DFT results

## (3 1 0)-oriented Sc2GaN3 surface (space group Cmc21)
r2SCAN results
surface energy per unit area: 1.6 J m-2

## (0 1 0)-oriented Os8Al4Ge3Si6 surface (space group Cc)
PBEsol results
surface energy per unit area: 2.4 J m-2

## K6AlAs2 (space group Ibam), (100) surface
r2SCAN results
surface energy per unit area: 0.2 J m-2

## (1 0 -1)-oriented Tl2Ta3NbO11 surface (space group C2/c)
r2SCAN results
surface energy per unit area: 0.9 J m-2

## (0 1 1)-oriented CsYAgTe3 surface (space group Cmcm)
r2SCAN+rVV10 results
surface energy per unit area: 0.4 J m-2

## AcScO3 (space group R-3c), (11-20) surface
r2SCAN results
surface energy per unit area: 1.2 J m-2

## (0001)-oriented VSi2N4 surface (space group P63/mmc)
r2SCAN+rVV10 results
surface energy per unit area: 0.2 J m-2

## Cs2RbO (space group P-3m1), (01-12) surface
r2SCAN+rVV10 results
surface energy per unit area: 0.1 J m-2

## (1 1 0)-oriented Fr2Mg2(SO4)3 surface (space group P213)
r2SCAN results
remark: perhaps lowered by a distortion
surface energy per unit area: 0.7 J m-2

## (0 1 1)-oriented BaIn2Te4 surface (space group Cccm)
r2SCAN+rVV10 results
surface energy per unit area: 0.3 J m-2

## (0 0 1)-oriented RuBe3 surface (space group P21/c)
r2SCAN results
surface energy per unit area: 3.0 J m-2

## (2 1 1)-oriented Zr3NiAl2N surface (space group Fd-3m), without spin polarization
r2SCAN results
surface energy per unit area: 2.1 J m-2

## (1 0 1)-oriented SrCu2Ga8 surface (space group I4/mmm)
r2SCAN results
surface energy per unit area: 0.9 J m-2

## W3Mo (space group Pm-3n), (310) surface
r2SCAN+rVV10 results
surface energy per unit area: 3.9 J m-2

## (0 1 0)-oriented Cd2ZnGaSi2As5S surface (space group P1)
r2SCAN results
surface energy per unit area: 0.5 J m-2

## (0 0 1)-oriented PbTa2O6 surface (space group Pnma)
PBEsol results
surface energy per unit area: 0.7 J m-2

## (2 1 0)-oriented ordered Cs2Ga0.5Al0.5Sb2 surface (space group Pnma)
r2SCAN results
surface energy per unit area: 0.2 J m-2

## (0 0 1)-oriented PbTi3O7 surface (space group I-4m2)
r2SCAN results
surface energy per unit area: 0.6 J m-2

## (1 0 0)-oriented Zn(OH)2·H2O surface (space group P1)
r2SCAN results
surface energy per unit area: 0.3 J m-2

## (0 1 3)-oriented Hf3CN surface (space group Fddd)
r2SCAN results
surface energy per unit area: 1.9 J m-2

## (1 1 0)-oriented In8GeO8 surface (space group Fm-3m)
PBEsol results
surface energy per unit area: 0.5 J m-2

## (6 0 -1)-oriented In2Ga2Hf5O16 surface (space group C2/m)
r2SCAN results
surface energy per unit area: 1.0 J m-2

## (01-15)-oriented PbSnGe2Te4 surface (space group R3m)
r2SCAN results
surface energy per unit area: 0.3 J m-2

## (2 1 1)-oriented ZnTe2 surface (space group Pa-3)
r2SCAN+rVV10 results
remark: may be polar
surface energy per unit area: 0.4 J m-2